DFT results

Q: What does DFT-r2SCAN give for Pd<sub>2</sub>Zr [I4/mmm]?
A: The net magnetic moment is 0.00 μB/atom.

Task: estimate the r²SCAN+rVV10 result for YTlTe<sub>4</sub> [P4/nmm].
Answer: formation energy -0.79 eV/atom

Task: estimate the r²SCAN+DMFT at 600 K with J = 1.2 eV and a fixed double counting, paramagnetic, with an assumed rate for phonons result for Fe3CoAs4 [Pm] (j: 1.2, double counting: fixed, bands: r2scan, kelvin: 600).
Answer: paramagnet's resistivity at 600 K by DMFT 207 μΩ cm

Q: What does DFT-r2SCAN give for V<sub>2</sub>Ba<sub>2</sub>TlCsO<sub>8</sub> [P2<sub>1</sub>]?
A: The volume is 18.0 Å³/atom.

Task: estimate the DFT-r2SCAN result for SnGa<sub>2</sub>ZnN<sub>4</sub> [P-42m].
Answer: electronic permittivity by r2SCAN 6.43

Task: estimate the r²SCAN with independent particles and HSE06's gap, at long wavelengths result for GaO [P6<sub>3</sub>/mmc].
Answer: long-wave birefringence by independent particles 0.000 and long-wave refractive index by independent particles 2.16

Q: What does HSEsol give for zinc-blende GeC?
A: The formation energy is 0.35 eV/atom.

Q: What does DFT-HSE06 give for Sn<sub>3</sub>Ca<sub>2</sub>O<sub>8</sub> [R-3m] (temperature: 300)?
A: The lattice thermal conductivity along c at 300 K by the Boltzmann equation in HSE06 is 9.54 W/(m K).

Task: estimate the phonons at Γ and the response to a field (r²SCAN) result for PbIn<sub>3</sub>Ni<sub>4</sub>Zr<sub>2</sub>Hf<sub>2</sub>Li<sub>3</sub> [Cm] (temperature: 300, bands: hse06, carriers: electrons, doping: 19).
Answer: static permittivity, as AMSET was given it 30.2 and polar phonon's effective energy 28 meV

Q: What does an optimally tuned hybrid (PBE-based) give for Cu<sub>3</sub>K<sub>2</sub>S<sub>2</sub>Br [R-3m]?
A: The tuned share of exact exchange at short range is 26.2 % and the spread of the Wannier function that it's tuned on is 1.77 Å².

Q: What does DFT-r2SCAN give for Ta<sub>3</sub>O<sub>5</sub>F<sub>4</sub> [P2<sub>1</sub>]?
A: The shear modulus is 68 GPa and the Young's modulus is 169 GPa.

Task: estimate the r²SCAN+rVV10 result for the (010) surface of RbTlGa2Te3 [P2/m].
Answer: surface energy 0.34 J/m2

Task: estimate the r²SCAN+rVV10 result for the (110) surface of AgGe2Br5 [C2/m].
Answer: surface energy 0.21 J/m2

Q: What does DFT-PBEsol give for NaLiC12 [Immm]?
A: The logarithmic mean energy of the phonons that couple is 84.9 meV, the London penetration depth without defects is 43 nm, the coherence length without defects is 1044 nm, the spread of the superconducting gap over the Fermi surface is 24 % and the product of λ and the phonons' mean square energy is 6400 meV².

Task: estimate the G0W0@r²SCAN result for ordered Cd<sub>0.5</sub>Zn<sub>0.5</sub>Te [I-42d] (start: r²SCAN).
Answer: least direct gap by G0W0 from r2SCAN 2.08 eV and excess of the least direct gap over the band gap by G0W0 from r2SCAN 0.00 eV

Q: What does DFT-r2SCAN give for Rh<sub>2</sub>W [Pnma]?
A: The formation energy is -0.26 eV/atom.